Calculated properties

At the r²SCAN level, the antiphase boundary on (110) in InP (space group #216) (after in-plane rigid-body translation from the ideal structure, 3% compressive strain normal to the plane, including work against the constant stress) (remark: not checked against measurements) shows a fault energy per unit area of 476 mJ/m². At the one-shot HSE06 on r2SCAN+rVV10 orbitals and geometries level, a free-standing (111) film of 2 cation layers cut from polar orthorhombic (Pca21) ZrO2 (polar axis c, in-plane lattice relaxed, with areas as cut, bare, faces named by its polarization as cut) (remark: not checked against measurements) shows an energy of the parent bulk crystal relative to the bulk monoclinic (P21/c) phase of 62.4 meV per cation.